Formula; Symmetry; Case; Method; avg. 1NN radial relaxation around the defect (+ outward, − inward) [angstrom]; Maximum host-atom displacement [angstrom]
Pb7S5Se2; P-1; neutral Se vacancy, 28-atom cell; r2SCAN; -0.108; 0.129
hexagonal BaNi4Ga6; No. 187; neutral Ba_Ga (11-fold site), simulation box of 33 atoms; r2SCAN; 0.201; 0.274
triclinic InGa4BP6; No. 1; neutral V_P (site 6 of 6), simulation box of 24 atoms; r2SCAN; -0.275; 0.606
triclinic Pt3Ag2; No. 1; neutral V_Pt (site 2 of 6), simulation box of 30 atoms; r2SCAN; -0.034; 0.137
orthorhombic Ca5Ga3; No. 69; neutral V_Ca (site 1 of 3), simulation box of 32 atoms; r2SCAN; -0.035; 0.207
orthorhombic Ba2CuGe3; No. 69; neutral V_Ba (next to 2 Cu and 10 Ge), simulation box of 24 atoms; r2SCAN; 0.036; 0.121
tetragonal MgY2Ag5; No. 139; neutral Ag_Mg, simulation box of 32 atoms; r2SCAN; -0.018; 0.065
triclinic In6Ga2P3As5; No. 1; neutral Ga_P (next to 2 Ga and 2 In), simulation box of 32 atoms; r2SCAN; 0.050; 0.088
CdZnS2; Pmm2; neutral Zn vacancy (site 1 of 2), 24-atom cell; r2SCAN; 0.054; 0.152
tetragonal MnPd6Al; No. 123; neutral Mn_Pd (next to 4 Mn and 8 Pd), simulation box of 32 atoms; r2SCAN; -0.002; 0.091
Ni2Au3CuSn6; P-3m1; neutral Au-on-Sn antisite (site 3 of 3), 36-atom cell; r2SCAN; 0.012; 0.076
orthorhombic Mg2Cd2S3Te; No. 65; neutral V_Te, simulation box of 32 atoms; r2SCAN; -0.424; 0.680
tetragonal Mg5CuNi2O8; No. 123; neutral V_O (next to 2 Mg and 4 Ni), simulation box of 32 atoms; r2SCAN; 0.009; 0.095
tetragonal NiAgAl2; No. 123; neutral Ni_Al, simulation box of 32 atoms; r2SCAN; -0.028; 0.150
orthorhombic Ca3CrN3; No. 63; neutral V_Ca (site 1 of 2), simulation box of 28 atoms; r2SCAN; 0.150; 0.226
orthorhombic In3GaP3As; No. 38; neutral V_P (next to 4 In), simulation box of 32 atoms; r2SCAN; -0.298; 0.408